| crystal | symmetry | system | functional | remark | principal component of A(¹⁷O) with the smallest absolute value [MHz] | intermediate-magnitude principal value of the ¹⁷O hyperfine tensor [MHz] | ¹⁷O principal hyperfine coupling constant (largest in magnitude) [MHz] | core-polarisation term of the isotropic ¹⁷O HFCC [MHz] |
|---|---|---|---|---|---|---|---|---|
| quartz (SiO2) | P3_221 | Ge replacing Si, charge -1, spin 1/2, about C1 symmetry, nucleus: O with 1 Si at 1.58 Å and 1 Ge at 1.81 Å, 1.81 Å from the atom with the most spin | HSE06 hybrid DFT | a lower, rearranged state exists | -56.1 | -56.1 | -66.0 | 1.16 |
| monoclinic HfO2 | P21/c | Mo on Hf's site, charge 0, spin 1, about C1 symmetry, nucleus: O with 3 Hf at 2.16 to 2.24 Å and 1 Mo at 2.19 Å, 2.19 Å from the atom with the most spin | HSE06 hybrid DFT | - | 0.45 | -1.30 | 5.44 | -0.03 |